GaSc4C2Sb (11-20) [P-6m2, #187], 5.0 Å thin film | PBEsol | work function: 3.54 eV
Au2GeBi2 (010) [P-1, #2], 6.0 Å thin film | PBEsol | work function: 4.28 eV